Computed values

Crystal  Space group  Method  Result
Ti3WGa2  P4/mmm  r2SCAN  Ti 3d orbital occupancy per atom 2.9; barycentre of the filled part of the Ti 3d band referenced to the Fermi energy -1.68 eV; W 5d orbital occupancy per atom 5.1; barycentre of the filled part of the W 5d band referenced to the Fermi energy -1.88 eV; Ga 4s orbital occupancy per atom 1.2; barycentre of the filled part of the Ga 4s band referenced to the Fermi energy -6.97 eV
Tl2SnVF6  Pmmn  r2SCAN+U  size of the spin moment per vanadium atom with spin-orbit interaction included 2.22 μ_B; spin contribution to the total magnetic moment with SOC 3.00 μB per formula unit
Ta2VW3  P4/mmm  r2SCAN  Vzz at the V nucleus -0.51 ×10²¹ V/m²; EFG asymmetry parameter η at the V site 0.00; V quadrupolar coupling constant CQ (absolute value) 0.636 MHz; highest zero-field quadrupole resonance frequency of the V nuclei 0.136 MHz
MnTiO4  I-4m2  r2SCAN+U  Curie temperature TC 101 K; magnetic transition temperature from mean-field theory (MFT) 174 K; Curie-Weiss temperature θCW 174 K; bandwidth of spin-wave excitations 61 meV; spin wave stiffness D 47 meV Å²; A_exch 0.87 pJ/m
CuSn  Cmcm  r2SCAN  nearest-neighbour spacing d(Cu–Cu) 2.49 Å; dNN(Cu–Sn) 2.66 Å
Mg8Cu  I4/mmm  r2SCAN  density of electronic states at εF 0.39 per eV per atom
Cs2NaFeH6  P-3m1  r2SCAN  electron DOS effective mass 8.1 mₑ; NC (300 K) 5.8e+20 cm⁻³; splitting between the lowest CB and the next like-spin CB 0.44 eV; hole density-of-states effective mass 22 mₑ; effective density of states in the valence band at room temperature 2.6e+21 cm⁻³; splitting between the top valence band and the next same-spin band 0.10 eV
Ca3V2Si4O14  C2/c  r2SCAN+U  me* along c 4.3 mₑ
Sr2VO4Cl  Pbcm  r2SCAN  Vzz at the V nucleus 3.67 ×10²¹ V/m²; EFG asymmetry parameter η at the V site 0.01; V quadrupolar coupling constant CQ (absolute value) 4.61 MHz; highest zero-field quadrupole resonance frequency of the V nuclei 0.988 MHz; Vzz at the Cl nucleus -3.01 ×10²¹ V/m²; EFG asymmetry parameter η at the Cl site 0.29
MgTiCo2  P4/mmm  r2SCAN  Re(ε) at 633 nm 2.9; imaginary relative permittivity (2nk) at 633 nm 25
K2CeUS4  P2/m  r2SCAN+rVV10  partial DOS of Ce 5d states at EF per eV and Ce atom 0.017; partial DOS of Ce 4f states at EF per eV and Ce atom 0.006; partial DOS of U 6d states at EF per eV and U atom 0.020; partial DOS of U 5f states at EF per eV and U atom 0.15; partial DOS of S 3p states at EF per eV and S atom 0.004
C24H24CuN6O8S2  P-1  r2SCAN+rVV10 shifted to the HSE06 gap  refractive index at 589 nm in a direction 9° from the b axis 1.66; refractive index at 589 nm for light polarized at 23° to a 1.86; refractive index (589 nm, 23° from c) 2.66